Computed values

Q: What does LDA give for In2Bi (#194)?
A: The calculated energy gap is 0.00 eV.

Q: What does HSE06 give for Ca2CuO2Cl (#166)?
A: The calculated energy gap is 4.18 eV.